First-principles data

Q: What does r²SCAN give for Mg3TaPt12 (P4/mmm)?
A: The DOS at EF with SOC is 0.72 per eV per atom and the E_coh with spin-orbit coupling is 5.31 eV per atom.

Q: What does r²SCAN give for CsTlCO3 (C2/m)?
A: The hull distance is 0.0 meV/atom, the cohesive energy is 4.71 eV per atom, the density is 5.10 g/cc and the formation enthalpy with spin-orbit coupling is -1.539 eV per atom.